{"formula": "Ru (0001), bare", "case": "reaction Hf(NMe2)4 → C8H23HfN4* + H* (by C-H scission; Hf(NMe2)4 = tetrakis(dimethylamido)hafnium) at a full inhibitor layer of HCOOH (bound by HCOOH → CHO2* + ½ H2; 7.6 per nm²), lateral cell area 1.57 nm², under 10 Pa of gas", "xc": "transition-state theory on r2SCAN+rVV10", "remark": "not checked against measurements; assumes that the H is carried off; the inhibitors move aside, over an unknown barrier; with estimated vibrations", "log10(r_net / s⁻¹) per site at 150 °C, competing reactions neglected": -6.5, "log10(r_net / s⁻¹) per site at 250 °C, competing reactions neglected": -6.6, "log10(r_net / s⁻¹) per site at 350 °C, competing reactions neglected": -6.6}
{"formula": "amorphous Al2O3 with 7.2 OH per nm²", "case": "reaction SiMe2(C2H4CF3)(NMe2) → SiMe2(C2H4CF3)* + NMe2* (SiMe2(C2H4CF3)(NMe2) = (dimethylamino)dimethyl(3,3,3-trifluoropropyl)silane), 1.11 nm² cell, gas at 10 Pa", "xc": "transition-state theory on HSE06-D3(BJ)//r2SCAN+rVV10", "remark": "r2SCAN+rVV10 missed its lab check on sticking probabilities; crowded by its periodic images; one patch of a glass that a learned potential made; other bonds change too; the product can fall back, so it assumes a further step that takes 1 s; the slab has a lower form; with estimated vibrations", "log10(r_net / s⁻¹) per site at 150 °C, competing reactions neglected": -20.1, "log10(r_net / s⁻¹) per site at 250 °C, competing reactions neglected": -19.8, "log10(r_net / s⁻¹) per site at 350 °C, competing reactions neglected": -19.6, "log10(r_net / s⁻¹) per site at 450 °C, competing reactions neglected": -19.5}
{"formula": "a-SiO2 slab with 4.1 surface OH per nm²", "case": "reaction O-H* + Ru(EtCp)2 → O-Ru(EtCp)* + EtCpH (Ru(EtCp)2 = bis(ethylcyclopentadienyl)ruthenium) at a full inhibitor layer of dichlorodimethylsilane (bound by SiMe2Cl2 + H* → SiC2H6Cl* + HCl; 2.8 per nm²), lateral cell area 1.45 nm², under 10 Pa of gas", "xc": "transition-state theory on HSE06-D3(BJ)//r2SCAN+rVV10", "remark": "not checked against measurements; one patch of a glass that a learned potential made; the slab has a lower form; with estimated vibrations", "log10(r_net / s⁻¹) per site at 150 °C, competing reactions neglected": -27.0, "log10(r_net / s⁻¹) per site at 250 °C, competing reactions neglected": -22.5, "log10(r_net / s⁻¹) per site at 350 °C, competing reactions neglected": -19.4}
{"formula": "W (110), bare", "case": "reaction Hf(NMe2)4 → Hf(NMe2)3* + NMe2* (Hf(NMe2)4 = tetrakis(dimethylamido)hafnium) at a full inhibitor layer of (dimethylamino)trimethylsilane (bound by SiMe3(NMe2) → SiC5H14N* + ½ H2; 2.0 per nm²), lateral cell area 1.48 nm², under 10 Pa of gas", "xc": "transition-state theory on r2SCAN+rVV10", "remark": "not checked against measurements; an unconfirmed saddle; other bonds change too; the inhibitors move aside, over an unknown barrier; the product can fall back, so it assumes a further step that takes 1 s; with estimated vibrations", "log10(r_net / s⁻¹) per site at 150 °C, competing reactions neglected": -28.0, "log10(r_net / s⁻¹) per site at 250 °C, competing reactions neglected": -26.4, "log10(r_net / s⁻¹) per site at 350 °C, competing reactions neglected": -25.3}
{"formula": "bare Cu(111)", "case": "reaction C3H7Cl2Si* + H2 → C3H8Cl2Si + H* at a full inhibitor layer of trichloro(propyl)silane (bound by Si(nPr)Cl3 → SiC3H7Cl2* + Cl*; 2.0 per nm²), 1.48 nm² cell, gas at 10 Pa", "xc": "transition-state theory on r2SCAN+rVV10", "remark": "this method missed its lab check on layers' densities and losses", "log10(r_net / s⁻¹) per site at 150 °C, competing reactions neglected": -4.2, "log10(r_net / s⁻¹) per site at 250 °C, competing reactions neglected": -2.3, "log10(r_net / s⁻¹) per site at 350 °C, competing reactions neglected": -1.2, "log10(r_net / s⁻¹) per site at 450 °C, competing reactions neglected": -0.5}
{"formula": "a-HfO2 slab with 6.7 surface OH per nm²", "case": "reaction MoO2Cl2 → MoO2Cl* + Cl* at a full inhibitor layer of butylphosphonic acid (bound by BuPO3H2 + OH* → PC4H10O3* + H2O; 3.3 per nm²), less one molecule per cell,, lateral cell area 1.19 nm², under 10 Pa of gas", "xc": "transition-state theory on r2SCAN+rVV10", "remark": "not checked against measurements; one patch of a glass that a learned potential made; the product can fall back, so it assumes a further step that takes 1 s; with estimated vibrations", "log10(r_net / s⁻¹) per site at 250 °C, competing reactions neglected": -3.4, "log10(r_net / s⁻¹) per site at 400 °C, competing reactions neglected": -5.7, "log10(r_net / s⁻¹) per site at 550 °C, competing reactions neglected": -7.2}
{"formula": "amorphous Si3N4 with 4.3×10¹⁴ cm⁻² NH2 and 4.3×10¹⁴ cm⁻² NH", "case": "reaction N-H* + RuCp2 → N-Ru(C5H5)* + CpH (RuCp2 = bis(cyclopentadienyl)ruthenium) at a full inhibitor layer of acetic acid (bound by AcOH + NH2* → C2H3O2* + NH3; 4.3 per nm²), less one molecule per cell,, lateral cell area 1.16 nm², under 10 Pa of gas", "xc": "transition-state theory on ωB97M-V//r2SCAN+rVV10", "remark": "not checked against measurements; its edge-sharing tetrahedra may be unusually reactive; one patch of a glass that a learned potential made; the slab has a lower form; with estimated vibrations", "log10(r_net / s⁻¹) per site at 150 °C, competing reactions neglected": -32.7, "log10(r_net / s⁻¹) per site at 250 °C, competing reactions neglected": -26.6, "log10(r_net / s⁻¹) per site at 350 °C, competing reactions neglected": -22.4}
{"formula": "a-TiO2 slab with 4.1 surface OH per nm²", "case": "reaction Hf(NMe2)4 → Hf(NMe2)3* + NMe2* (Hf(NMe2)4 = tetrakis(dimethylamido)hafnium), lateral cell area 1.46 nm², under 10 Pa of gas", "xc": "transition-state theory on optB88-vdW//r2SCAN+rVV10", "remark": "r2SCAN+rVV10 missed its lab check on sticking probabilities; one patch of a glass that a learned potential made; the product can fall back, so it assumes a further step that takes 1 s; with estimated vibrations", "log10(r_net / s⁻¹) per site at 150 °C, competing reactions neglected": -4.8, "log10(r_net / s⁻¹) per site at 250 °C, competing reactions neglected": -3.7, "log10(r_net / s⁻¹) per site at 350 °C, competing reactions neglected": -5.7, "log10(r_net / s⁻¹) per site at 450 °C, competing reactions neglected": -7.5}
{"formula": "Si0.5Ge0.5(100), with OH on each dimer's Si and H on its Ge, on alternate sides of the row", "case": "reaction BuSH → SBu* + H* (by S-H scission, opening one of the surface's Si-Ge bonds; BuSH = butanethiol), lateral cell area 1.22 nm², under 10 Pa of gas", "xc": "transition-state theory on HSE06-D3(BJ)//r2SCAN+rVV10", "remark": "r2SCAN+rVV10 missed its lab check on sticking probabilities; one random arrangement of the alloy; the product can fall back, so it assumes a further step that takes 1 s", "log10(r_net / s⁻¹) per site at 150 °C, competing reactions neglected": -8.0, "log10(r_net / s⁻¹) per site at 250 °C, competing reactions neglected": -6.8, "log10(r_net / s⁻¹) per site at 350 °C, competing reactions neglected": -7.2, "log10(r_net / s⁻¹) per site at 450 °C, competing reactions neglected": -8.1}
{"formula": "clean TiN(100)", "case": "reaction [C4H9O3P]H* + MoO2Cl2 → [C4H9O3P]MoOCl2(OH)* at a full inhibitor layer of butylphosphonic acid (bound by BuPO3H2 → PC4H10O3* + ½ H2; 5.6 per nm²), lateral cell area 1.78 nm², under 10 Pa of gas", "xc": "transition-state theory on r2SCAN+rVV10", "remark": "not checked against measurements; a higher saddle may lie on the way; the product can fall back, so it assumes a further step that takes 1 s; with estimated vibrations", "log10(r_net / s⁻¹) per site at 250 °C, competing reactions neglected": -32.2, "log10(r_net / s⁻¹) per site at 400 °C, competing reactions neglected": -28.4, "log10(r_net / s⁻¹) per site at 550 °C, competing reactions neglected": -26.0}
{"formula": "Cu2O(100) with 5.6 bridging OH/nm² (model of native copper oxide)", "case": "reaction O-H* + MoCl5 → O-MoCl4* + HCl at a full inhibitor layer of acetic acid (bound by AcOH + OH* → C2H3O2* + H2O; 5.6 per nm²), less one molecule per cell,, lateral cell area 1.43 nm², under 10 Pa of gas", "xc": "transition-state theory on HSE06-D3(BJ)//r2SCAN+rVV10", "remark": "not checked against measurements; an unconfirmed saddle; the separated products may be too high; with estimated vibrations", "log10(r_net / s⁻¹) per site at 250 °C, competing reactions neglected": 0.8, "log10(r_net / s⁻¹) per site at 400 °C, competing reactions neglected": 1.2, "log10(r_net / s⁻¹) per site at 550 °C, competing reactions neglected": 0.9}
{"formula": "hydroxylated monoclinic ZrO2(-111), with 4.5 bridging OH per nm², carrying the product of O-H* + RuO4 → O-RuO3(OH)*", "case": "reaction RuO3(OH)* + H2 → (RuO3(OH)·H2)* (with its H-H bond parted), 1.33 nm² cell, gas at 10 Pa", "xc": "transition-state theory on rev-vdW-DF2//r2SCAN+rVV10", "remark": "not checked against measurements", "log10(r_net / s⁻¹) per site at 150 °C, competing reactions neglected": 1.5, "log10(r_net / s⁻¹) per site at 250 °C, competing reactions neglected": 1.8, "log10(r_net / s⁻¹) per site at 350 °C, competing reactions neglected": 1.9, "log10(r_net / s⁻¹) per site at 450 °C, competing reactions neglected": 2.1}